At the r2SCAN+rVV10 level, the (131) surface of NaInSb4 [F222] (remark: may be polar) shows a specific surface energy of 0.43 J/m2.